MACE-MPA-0 (machine-learned potential) gives TiNbSi4 (F222) (+1% biaxial strain in the (100) plane) a total energy per atom referenced to zero strain of 3.625 meV per atom and a direction-averaged in-plane stress σ$_{ip}$ (positive for tension) of 3.920 GPa.